{"formula": "gas-phase dissociative ionization e⁻ + MoCp(NH2)2 → Mo(NH2)2⁺ + Cp + 2 e⁻", "xc": "PBE0-D3(BJ)//ωB97X-D3(BJ)", "remark": "not checked against measurements; a ground state's spin is unsure", "E_th (thermochemical, 0 K) [eV]": 10.15}
{"formula": "substitutional Ag on the Ni site 4.4 Å below the Ni-terminated δ-Ni₂Si(100) surface", "case": "cell edges b₀ < a₀ < c₀", "xc": "BEEF-vdW on rescaled rev-vdW-DF2 geometries", "remark": "the same calculation in rev-vdW-DF2 missed its lab check on pure metals; the clean slab may be magnetic", "incorporation energy of Ag in place of Ni with respect to crystalline Ag and ferromagnetic crystalline Ni [eV]": 1.82}